Calculations on the (100) surface of In3Ga2PAs4 (Imm2) (8.4 Å film) with LDA yield a calculated smallest valence-to-conduction band gap at the same k-point of 0.787 eV. With PBEsol, we obtain for the point defect Cu_Ni in NiAl3 (P-6m2) (11.1% Cu doping) a density of states N(E) averaged over approximately EF ± 0.4 eV of 0.429 states/eV per atom. With PBE, we obtain for ZrTiGe2(11-20) (P-6m2) (7.9 Å thick) a mean nearest-neighbour distance of 2.584 Å, a distance between the top and bottom atomic planes of the slab of 6.574 Å and a shortest interatomic distance d_min of 2.513 Å. Calculations on the neutral point defect H_i in MgZnO2 (P3m1) (36-atom supercell, referenced to the pure elements) with LDA (remark: doubtful: it includes the strain energy of another functional's geometry) yield a formation enthalpy of 0.9 eV. Calculations on Al5GaN4AsP (P3) with PBEsol yield a formation energy of -0.8 eV/atom. With HSE06, we obtain for Al3P2As(11-20) (P3m1) (9.9 Å thick) an E_vac − E_CBM of 4.4 eV. Calculations on a sheet of In2TeSe (R3m) (3 layers) with PBE+D4 yield a cleavage energy of 0.3 J/m2. With LDA, we obtain for Al substituting for Si (site 2 of 2) in Ge3Si (P3m1) (1 in 8) (remark: doubtful: it includes the strain energy of another functional's geometry) an energy of substitution of 0.1 eV. With LDA, we obtain for a sheet of CdI2-type PtSe2 (N = 2 layers) a cleavage energy of 0.4 J/m2. With LDA, we obtain for the point defect Hg_Ag in AgCu3O2 (R-3m) (substituted fraction x = 1/4) an energy of substitution of 0.2 eV. Calculations on La2AlRu3 (R-3m) with PET-OMat-S (machine-learned potential) yield a formation energy of -0.3 eV/atom. Calculations on a sheet of CoSnCl6 (R3) (N = 2 layers) with rev-vdW-DF2 yield a density of states N(E) averaged over approximately EF ± 0.2 eV of 0.822 states/eV per atom, a spin polarisation of the electronic states near the Fermi level of -99.88 % and a maximum spin magnetic moment on a single atom of 2.463 Bohr magnetons. Calculations on CsCl-type TaMo with PBEsol yield a cell volume per atom of 16 Å3/atom. Calculations on the (110) surface of ScCoTe (F-43m) (6.4 Å film) with PBE yield a mean nearest-neighbour distance of 2.522 Å, a distance between the top and bottom atomic planes of the slab of 4.546 Å and a shortest interatomic distance d_min of 2.423 Å. With PBE, we obtain for α-Sn(001) (Fd-3m) (H-capped slab of thickness 5.0 Å) an ionisation energy of 5.5 eV. Calculations on the neutral point defect Vac_Si in SiO2 (I4/mcm) (24-atom supercell, Si-rich conditions) with rev-vdW-DF2 yield a formation enthalpy of 13.1 eV. Calculations on InGaSe2 (Cm) with MACE-MPA-0+D3(BJ) (machine-learned potential) (remark: doubtful: it relaxed to a cell whose proportions differ from the given one's by over 8%) yield a cell volume per atom of 26 Å3/atom. Calculations on AlGaSb2 (C222) with LDA yield a density of states N(E) averaged over approximately EF ± 0.4 eV of 0.377 states/eV per atom. Calculations on Ag substituting for Cd in MgCdZn2O4 (Amm2) (1 in 4) with HSE06@PBE yield a calculated energy gap between occupied and unoccupied states of 1.270 eV, a total magnetization of the cell of 1 Bohr magnetons and a maximum spin magnetic moment on a single atom of 0.296 Bohr magnetons. With r2SCAN+rVV10, we obtain for WPSb(010) (Cmc21) (6.0 Å thick) an E_vac − E_CBM of 4.8 eV. With PBE+U, we obtain for CuO(101) (P42/mmc) (7.7 Å thick) (remark: doubtful: it includes the strain energy of another functional's geometry) a surface energy γ of 0.9 J/m2. With PBEsol, we obtain for HfTaB2(110) (P4/mmm) (9.3 Å thick) a density of states N(E) averaged over approximately EF ± 0.2 eV of 0.591 states/eV per atom. Calculations on Ta3Nb2 (C2/m) with r2SCAN+rVV10 yield a calculated band gap of 0.0 eV. With PBE, we obtain for the (110) surface of PbGe (F-43m) (6.8 Å film) a mean nearest-neighbour distance of 2.794 Å, a distance between the top and bottom atomic planes of the slab of 5.292 Å and a shortest interatomic distance d_min of 2.783 Å.